Relaxed structures from a DFT study of CF2C(O)O adsorbed on Ir(100)

They can include metastable forms and reference structures, such as a clean host or a free molecule. Learned potentials proposed many of the starting structures, and made any amorphous part.

A slab (C2F2Ir80O2), relaxed in rev-vdW-DF2 with the first 48 atoms held:
86
Lattice="10.9144 0 0 0 10.9144 0 0 0 25" pbc="T T F"
Ir 0 0 6
Ir 2.729 0 6
Ir 5.457 0 6
Ir 8.186 0 6
Ir 0 2.729 6
Ir 2.729 2.729 6
Ir 5.457 2.729 6
Ir 8.186 2.729 6
Ir 0 5.457 6
Ir 2.729 5.457 6
Ir 5.457 5.457 6
Ir 8.186 5.457 6
Ir 0 8.186 6
Ir 2.729 8.186 6
Ir 5.457 8.186 6
Ir 8.186 8.186 6
Ir 1.364 1.364 7.929
Ir 4.093 1.364 7.929
Ir 6.822 1.364 7.929
Ir 9.55 1.364 7.929
Ir 1.364 4.093 7.929
Ir 4.093 4.093 7.929
Ir 6.822 4.093 7.929
Ir 9.55 4.093 7.929
Ir 1.364 6.822 7.929
Ir 4.093 6.822 7.929
Ir 6.822 6.822 7.929
Ir 9.55 6.822 7.929
Ir 1.364 9.55 7.929
Ir 4.093 9.55 7.929
Ir 6.822 9.55 7.929
Ir 9.55 9.55 7.929
Ir 0 0 9.859
Ir 2.729 0 9.859
Ir 5.457 0 9.859
Ir 8.186 0 9.859
Ir 0 2.729 9.859
Ir 2.729 2.729 9.859
Ir 5.457 2.729 9.859
Ir 8.186 2.729 9.859
Ir 0 5.457 9.859
Ir 2.729 5.457 9.859
Ir 5.457 5.457 9.859
Ir 8.186 5.457 9.859
Ir 0 8.186 9.859
Ir 2.729 8.186 9.859
Ir 5.457 8.186 9.859
Ir 8.186 8.186 9.859
Ir 1.369 1.365 11.808
Ir 4.095 1.364 11.813
Ir 6.816 1.363 11.803
Ir 9.55 1.365 11.804
Ir 1.352 4.104 11.825
Ir 4.094 4.085 11.802
Ir 6.832 4.103 11.823
Ir 9.554 4.107 11.833
Ir 1.349 6.818 11.847
Ir 4.085 6.824 11.805
Ir 6.821 6.822 11.819
Ir 1.363 9.547 11.818
Ir 6.834 9.537 11.829
Ir 9.546 9.546 11.823
Ir 4.095 9.554 11.809
Ir 9.55 6.822 11.854
Ir 0.005 0.021 13.63
Ir 2.734 0.005 13.634
Ir 5.454 0.004 13.637
Ir 8.18 0.028 13.635
Ir 0.003 2.699 13.632
Ir 2.732 2.725 13.635
Ir 5.454 2.724 13.636
Ir 8.184 2.709 13.635
Ir 2.759 5.451 13.632
Ir 5.435 5.455 13.63
Ir 2.746 8.19 13.637
Ir 5.44 8.187 13.633
Ir 0.055 5.394 13.713
Ir 8.122 5.388 13.687
Ir 0.031 8.254 13.727
Ir 8.148 8.251 13.686
O 8.606 6.814 15.324
C 9.892 6.77 15.639
O 10.523 5.669 15.759
C 10.63 8.082 15.786
F 9.879 9.06 16.366
F 0.85 7.955 16.519

A slab (C2F2Ir80O2), relaxed in rev-vdW-DF2 with the first 48 atoms held:
86
Lattice="10.9144 0 0 0 10.9144 0 0 0 25" pbc="T T F"
Ir 0 0 6
Ir 2.729 0 6
Ir 5.457 0 6
Ir 8.186 0 6
Ir 0 2.729 6
Ir 2.729 2.729 6
Ir 5.457 2.729 6
Ir 8.186 2.729 6
Ir 0 5.457 6
Ir 2.729 5.457 6
Ir 5.457 5.457 6
Ir 8.186 5.457 6
Ir 0 8.186 6
Ir 2.729 8.186 6
Ir 5.457 8.186 6
Ir 8.186 8.186 6
Ir 1.364 1.364 7.929
Ir 4.093 1.364 7.929
Ir 6.822 1.364 7.929
Ir 9.55 1.364 7.929
Ir 1.364 4.093 7.929
Ir 4.093 4.093 7.929
Ir 6.822 4.093 7.929
Ir 9.55 4.093 7.929
Ir 1.364 6.822 7.929
Ir 4.093 6.822 7.929
Ir 6.822 6.822 7.929
Ir 9.55 6.822 7.929
Ir 1.364 9.55 7.929
Ir 4.093 9.55 7.929
Ir 6.822 9.55 7.929
Ir 9.55 9.55 7.929
Ir 0 0 9.859
Ir 2.729 0 9.859
Ir 5.457 0 9.859
Ir 8.186 0 9.859
Ir 0 2.729 9.859
Ir 2.729 2.729 9.859
Ir 5.457 2.729 9.859
Ir 8.186 2.729 9.859
Ir 0 5.457 9.859
Ir 2.729 5.457 9.859
Ir 5.457 5.457 9.859
Ir 8.186 5.457 9.859
Ir 0 8.186 9.859
Ir 2.729 8.186 9.859
Ir 5.457 8.186 9.859
Ir 8.186 8.186 9.859
Ir 4.077 1.367 11.818
Ir 6.82 1.358 11.805
Ir 9.558 1.368 11.835
Ir 4.077 4.085 11.822
Ir 6.821 4.097 11.804
Ir 9.561 4.081 11.85
Ir 1.365 6.817 11.807
Ir 4.095 6.818 11.806
Ir 6.816 6.823 11.809
Ir 9.544 6.819 11.805
Ir 4.096 9.548 11.804
Ir 6.818 9.549 11.811
Ir 9.544 9.549 11.806
Ir 1.363 9.558 11.809
Ir 1.354 1.382 11.869
Ir 1.36 4.084 11.852
Ir 5.475 2.728 13.627
Ir 8.129 2.721 13.62
Ir 0.003 5.495 13.633
Ir 2.738 5.481 13.638
Ir 5.459 5.462 13.636
Ir 8.169 5.477 13.631
Ir -0.001 8.185 13.626
Ir 2.726 8.184 13.63
Ir 5.455 8.185 13.631
Ir 8.184 8.185 13.632
Ir 2.741 10.881 13.629
Ir 5.457 10.909 13.634
Ir 8.176 10.9 13.634
Ir 10.902 10.875 13.64
Ir 2.869 2.744 13.719
Ir 10.743 2.741 13.873
O 1.484 2.496 15.246
C 10.344 3.116 15.912
C 0.929 3.331 16.198
F 9.585 4.162 16.314
F 9.87 2.009 16.56
O 1.505 4.057 16.946
